Calculated properties

bare anatase TiO2(101), O atom (bonded to C, and to Ti of the surface; accepting an H bond from O) of intact adsorbed hexafluoroacetylacetone (enol), coverage 0.86 per nm² | r2SCAN ΔSCF on r2SCAN+rVV10 geometries (remark: its lab check passed, but had no case like this; at best metastable, as a reacted form is lower) | core-level O 1s binding energy (from the vacuum level of the adsorbate-free surface, calibrated to one measured line) 536.91 eV | core-level O 1s binding-energy shift (relative to the substrate's own line) 1.33 eV | initial-state part of the O 1s shift (relative to the substrate's own line) 0.33 eV | final-state (screening) part of the O 1s shift (relative to the substrate's own line) 1.00 eV
amorphous gallium-zinc oxide (1:5 Ga:Zn), Ga atom (bonded to 4 O at 1.82 to 1.89 Å) (the higher in coupling of 2 such), defect-free, quenched sample 5 | r2SCAN (remark: such values missed their lab check; a learned potential made the glass) | quadrupole coupling C_Q of ⁷¹Ga -13.2 MHz | field-gradient asymmetry η 0.67
bare rutile GeO2(110), etch step COF2(g) → COF (on 1 O) + F (on 1 Ge) (COF2 breaking its C-F bond), 1.07 nm² cell | r2SCAN+rVV10 (remark: sensitive to the slab's thickness) | F-C distance at the transition state (a bond that the reaction breaks) 1.57 Å | lower bound on the transition state's imaginary frequency 309 cm-1
Fe transport along the Σ7 symmetric tilt grain boundary of fcc Al (boundary plane (321), tilt axis [-111]) | RPBE (remark: the same calculation in r2SCAN missed its lab check) | migration barrier of the Fe interstitial or interstitialcy (along [-111]) 1.26 eV | migration barrier of the Fe interstitial or interstitialcy (along [1-45]) 1.26 eV
HfZrO4 (Pc), Ta on Hf's site, net spin 0 μB at charge -3 and 1 μB at charge -4 | HSE06 (remark: the host also self-traps holes; such energies were too low in their lab check) | vertical emission energy if radiative (hole capture at charge -4) 4.28 eV
SiI2N(CH3)2 on Si-terminated Mo5Si3(110) | r2SCAN+rVV10//rev-vdW-DF2 (remark: the same calculation in rev-vdW-DF2 missed its lab check; some starts fell apart, so it may be short-lived) | formation energy (against CH4(g), NH3(g), SiH4(g), HI(g) and H2(g)) -1.46 eV
α-aluminium oxide, Ga–Ga defect pair (Ga_Al–Ga_Al), charge -1, spin 1/2, about C1 symmetry, nucleus: O with 3 Al at 1.81 to 1.93 Å, 2.27 Å from the atom with the most spin | r2SCAN on HSE06 geometries (remark: this charge is never the stable one) | quadrupole coupling eQVzz/h of ¹⁷O 2.22 MHz | net spin on the atom (in its Voronoi cell) 0.041 electrons
indium gallium zinc oxide (P2/m, no. 10), O–W defect pair (O_i–W_In), with its cations ordered, on the In site with 6 O neighbours at a mean 2.19 Å, net spin 0 μB at charge +1 and 1 μB at charge 0, in a metastable form at charge +1 | HSE06 + one-dimensional multiphonon theory (remark: other routes probably dominate; such values missed their lab check badly, and real capture can be far faster) | direct multiphonon capture cross-section at 300 K (electron capture at charge +1) 8.4e-16 cm² | direct multiphonon capture cross-section at 150 K (electron capture at charge +1) 1.6e-16 cm² | direct multiphonon capture cross-section at 450 K (electron capture at charge +1) 1.8e-15 cm² | direct multiphonon capture coefficient at 300 K (electron capture at charge +1) 2e-08 cm³/s | activation energy of the capture cross-section near 300 K (electron capture at charge +1) 0.06 eV
B out-diffusion at the Si-terminated C49-TiSi2(021) surface, axes a < c < b, 1.2 B atoms/nm², from its most stable site up to 2.37 Å deep to that on the surface | r2SCAN+rVV10 on rescaled rev-vdW-DF2 geometries (remark: not checked against measurements; the real surface would probably be partly covered by its own adatoms; metastable, as a structure with a displaced host atom lies lower; the saddle leads to a state with a displaced host atom; not the effective barrier, as the route passes a lower minimum that would trap the atom) | energy of the saddle point relative to the starting site (without zero-point energy) 0.24 eV
cobalt metal (P63/mmc, no. 194), in uniaxial strain normal to (11-20), lateral lattice held | RPBE | true tensile stress (at 1.2% tensile strain) 3.71 GPa | true tensile stress (at 3% tensile strain) 8.37 GPa | true tensile stress (at 6% tensile strain) 14.2 GPa | true tensile stress (at 9% tensile strain) 17.4 GPa
W atom inserted into amorphous HfO2, charge +4, mean over cells' lowest sites | r2SCAN (remark: a learned potential made the glass) | Bader charge of W 2.40 e | net spin moment 1 μB
bare TiN film surface, (100) orientation, reaction ZnEt* → Zn* + Et* (further dissociation; following ZnEt2 → ZnEt* + Et*; the grafted Zn is bonded to one N of the surface), 1.16 nm² cell | r2SCAN+rVV10 (remark: not checked against measurements; its electronic state is in doubt; the initial surface has a lower form) | reaction energy -0.12 eV
Al3Os2 (I4/mmm, no. 139), free-standing (001) slab, 1.42 nm thick,, 10 atomic layers, both faces Al-terminated and cut 1.26 Å above the next Os layer, 300 K, current along [010] | PBEsol on rescaled r2SCAN geometries (remark: not checked against measurements) | ballistic conductance per width (Fermi level shifted by -0.2 eV) 12.8 G₀/nm | ballistic conductance per width (Fermi level shifted by -0.1 eV) 10.5 G₀/nm | ballistic conductance per width (Fermi level shifted by +0.1 eV) 8.65 G₀/nm | ballistic conductance per width (Fermi level shifted by +0.2 eV) 7.98 G₀/nm
gas-phase protolysis Ni(CH2CHCH2)Cp + CH3C(O)OH → Ni(CH2CHCH2)(CH3C(O)O) + CpH | PBE0-D3(BJ)//ωB97X-D3(BJ) (remark: the same calculation in ωB97M-V missed its lab check on activation energies; part of the path wasn't followed, so the barrier may be higher) | activation enthalpy at 298 K (from separated reactants, singlet path) 50.6 kJ/mol
TaN(0001) (θ phase), NH-terminated with every next-layer N site filled by NH, reaction N-H* + InMe3 → N-InMe2* + CH4 (first ligand exchange), 0.89 nm² cell | r2SCAN+rVV10 (remark: its electronic state is in doubt) | length of the new In-N bond in the product 2.08 Å
first reaction intermediate formed when the HF2⁻ ion cleaves the Si-O bond of SiF3-OSi(OH)3 (a model cluster for SiO2) in aqueous solution, 6 further explicit waters, etchant at 1 mol/L, associative path; at this point: adduct | ωB97M-V/SMD//B3LYP-D4 | Si-O Wiberg bond order (bond to the leaving group) 0.69 | intrinsic atomic orbital charge on the central Si 2.05 e | intrinsic atomic orbital charge on the leaving O -1.03 e
rock salt ZnO with Ce on 2.08% of the cation sites and compensating vacancies on 2.08% of the cation sites, stress-free, one quasi-random Zn46CeO48 cell | r2SCAN+rVV10 (remark: not checked against measurements) | lattice constant a 4.271 Å
amorphous oxide with a metal composition of In:Ga:Zn = 1:3:2, O atom (bonded to 2 Ga and 1 Zn; 3.90 Å from the defect) at an O vacancy holding two H (charge 0; as two H on metals; the missing O was bonded to 2 Ga and 2 Zn; nearest metals Zn at 1.9 Å, Ga at 2.0 Å, Ga at 2.1 Å, Zn at 2.4 Å and Zn at 3.4 Å) | r2SCAN (remark: not checked against measurements; a learned potential made the glass; with the core hole its sign may differ) | initial-state O 1s binding-energy shift (relative to its element's mean in the defect-free film) 0.40 eV | initial-state O 1s binding-energy shift (relative to the same atom without the defect) 0.00 eV
platinum (Fm-3m, no. 225), I interstitial defect (I_i), under 1 bar each of HI and H2, if no compound forms | RPBE on rescaled r2SCAN geometries (remark: not checked against measurements; run without spin, though r2SCAN would give the crystal moments; the small cell strains the interstitial, raising its energy) | log10 of the solubility in I atoms per host atom (100 °C) -102.0 | log10 of the solubility in I atoms per host atom (400 °C) -58.7 | log10 of the solubility in I atoms per host atom (800 °C) -38.5
Zn2SnO4 (P4122) doped with 1.5×10^21 cm^-3 Sb on Zn sites (6.25% substitution), periodic array of neutral dopants, site beside 4 O, at the undoped r2SCAN lattice, site symmetry 2, no spin-orbit coupling | TASK on r2SCAN geometries (remark: not checked against measurements) | band velocity relative to the undoped band's (corrected for the array's band folding, at the Fermi surface) 0.88 | spectral weight kept by the unfolded band (at the Fermi surface) 81 % | share of the band on Sb (at the Fermi surface) 6.2 % | share of the band on the replaced atom before doping (at the Fermi surface) 1.8 %
bixbyite indium sesquioxide (Ia-3, no. 206), Ir replacing In (Ir_In), charge +2, spin 1, on the In site with 6 O at a mean 2.18 Å, about Ci symmetry, nucleus: In with 6 O at 2.10 to 2.37 Å, 3.37 Å from the atom with the most spin, mean of 2 alike | r2SCAN on HSE06 geometries | quadrupole coupling eQVzz/h of ¹¹⁵In -160 MHz | net spin on the atom (in its Voronoi cell) 0.011 electrons
2H-MoS2 (P63/mmc) with a substitutional Sb_S density of 3.7×10²⁰ cm⁻³ (1% of the S sublattice), bulk layered crystal, periodic array of neutral dopants, at the undoped r2SCAN+rVV10 lattice, no spin-orbit coupling | r2SCAN on r2SCAN+rVV10 geometries (remark: the same calculation in HSE06 missed its lab check) | optical effective mass (undoped host with as many holes in rigid bands) 0.785 m_e | unscreened plasma energy (undoped host with as many holes in rigid bands) 0.805 eV
B-doped AlN (P63mc, 2.78% of Al sites substituted, 1.3×10²¹ cm⁻³), periodic array of neutral dopants, at the undoped r2SCAN lattice, no spin-orbit coupling | LAK on r2SCAN geometries (remark: not checked against measurements) | dopant scattering potential for electrons (rms matrix element times cell volume, between states 0.63 Å⁻¹ apart and 0.80 eV from the band edge) 40 eV Å³
complexation reaction [Fe(H2O)6]³⁺ + C6H18N4 = [Fe(C6H19N4)(OH)(H2O)2]³⁺ + 3 H2O in water, ligand, in any protonation state: triethylenetetramine | PBE0-D3(BJ)/SMD//B3LYP-D4 with no outer waters (remark: the same calculation in ωB97M-V/SMD missed its lab check; the method's mean absolute error on like measurements is 10.0 log units) | log10 of the binding constant at 25 °C 39.0
zircon-type hafnium orthosilicate, Ge replacing Hf (Ge_Hf), charge +1, spin 1/2, about C1 symmetry, nucleus: Si with 4 O at 1.57 to 1.67 Å, 1.67 Å from the atom with the most spin | PBEsol on HSE06 geometries (remark: the isotropic part lacks core polarization) | isotropic ²⁹Si hyperfine coupling a 21.7 MHz | axial ²⁹Si hyperfine coupling b (A∥ = a + 2b) -0.42 MHz
amorphous oxide with a metal composition of In:Ga:Zn = 5:1:6, O atom (bonded to 1 In and 3 Zn at 1.92 to 2.18 Å), defect-free, quenched sample 6 | HSE06 on r2SCAN geometries (remark: such values missed their lab check; a learned potential made the glass) | quadrupole coupling C_Q of ¹⁷O -1.78 MHz
zinc-blende InP (F-43m), S on P's site next to interstitial H, charge 0, C3v symmetry, local vibrational mode: the highest of 4 found about its light atoms, mainly a stretch of In-H | r2SCAN (remark: the structure may be metastable in r2SCAN) | share of the mode's kinetic energy (on the defect's H) 0.99 | angle of the motion from a ⟨111⟩ direction (for the defect's H) 0 degrees
Ti2N (P42/mnm), dissolved Cd, rich limits set by the pure elements or spontaneous vacancies, ignoring other compounds | optB86b-vdW on r2SCAN geometries (remark: not checked against measurements) | equilibrium activation energy of diffusion as an interstitial, from its most stable site (Ti-rich) 2.18 eV | equilibrium activation energy of diffusion as an interstitial, from its most stable site (N-rich) 4.36 eV
aqueous Al(OH)2(H2O)-NH2 + OH⁻ reaction (Al–N cleavage, AlN cluster model), 3 further explicit waters, etchant at 1 mol/L, hydrolysis | DLPNO-CCSD(T)/CBS//B3LYP-D4 plus ωB97M-V/SMD solvation (remark: this method missed its lab check; the change with temperature is unreliable; the metal has fewer neighbors than in many solids, so may react far more easily than its film; the metal may hold too few waters; ωB97M-V's barriers on metals are below measured ones) | log10 of the Eyring rate per bond in s⁻¹ (80 °C, 1 mol/L of etchant) 12.8
InAs(110) (clean surface), etch step HF(g) → F (on 1 In) + H (on 1 As) (HF splitting its H-F bond, starting over In and As), 1.57 nm² cell | HSE06-D3(BJ)//r2SCAN+rVV10 (remark: its k-points omit Γ, so the gap may be too wide) | computed gap of the thin slab with its surface states (before the step) 1.99 eV | highest occupied level of the slab (before the step, relative to vacuum) -5.53 eV | lowest unoccupied level of the slab (before the step, relative to vacuum) -3.55 eV | computed gap of the thin slab with its surface states (at the transition state) 1.98 eV | computed gap of the thin slab with its surface states (with the products adsorbed) 1.99 eV
the reaction CH2CHCH2* → CH2CHCH* + H* on Si-terminated MnP-type RhSi(011) (axes b < a < c) precovered with 6.3 Cl per nm², 1.58 nm² cell | harmonic transition-state theory on r2SCAN+rVV10//rev-vdW-DF2 (remark: the same calculation in rev-vdW-DF2 missed its lab check on clean surfaces' barriers; the barrier may be too low, as DFT didn't follow the whole path) | log10 of the forward rate constant in s⁻¹ (200 °C) 4.1 | log10 of the forward rate constant in s⁻¹ (300 °C) 5.7 | log10 of the forward rate constant in s⁻¹ (400 °C) 6.9 | log10 of the backward rate constant in s⁻¹ (300 °C, per site at unit coverages) 2.2
H interstitial near the amorphous Al2O3/amorphous Si3N4 interface, 2.3 Å into the amorphous Si3N4 from interface 2, bonded to 1 N at charge +1, bonded to 1 Si at charge -1, Fermi level at the VBM of amorphous Si3N4, against H2 molecules | HISS (remark: one site in one model; not checked against measurements) | formation energy (charge +1) -2.68 eV | formation energy (charge -1) 3.01 eV